Computed values

| Crystal | Symmetry | System | Theory | Work function [eV] |
|---|---|---|---|---|
| (010)-oriented Zr6N5O surface | C2/m | slab thickness = 14.5 Å | BLYP | 2.59 |
| (110)-oriented Ti2WAl surface | P4/mmm | slab thickness = 11.4 Å | HSE06 | 4.64 |
| TiFeCuAl | F-43m | (110) surface, 4.1 Å film | PBEsol | 4.22 |
| (11-20)-oriented Ru3Ni surface | P-6m2 | slab thickness = 6.7 Å | EV93 | 3.86 |
| NbRh | P21/m | (010) surface, 6.8 Å film | LDA | 4.85 |
| (10-10)-oriented LaPtPdIn surface | P63mc | slab thickness = 4.0 Å | HSE06 | 3.19 |
| (110)-oriented Ru4CoAl5 surface | P4/mmm | slab thickness = 4.2 Å | r²SCAN+rVV10 | 4.76 |
| (100)-oriented SrRuPF surface | P4/nmm | slab thickness = 6.0 Å | PBEsol | 3.65 |